Computed values

Task: estimate the r2SCAN+U+rVV10 result for CoF2·2H2O (space group P-1, No. 2).
Answer: 3d orbital population per Co atom (occupied states) 7.2, occupied Co 3d band center relative to the valence band maximum -2.05 eV, 2p orbital population per O atom (occupied states) 5.1, occupied O 2p band center relative to the valence band maximum -4.57 eV, 1s orbital population per H atom (occupied states) 0.3 and occupied H 1s band center relative to the valence band maximum -7.67 eV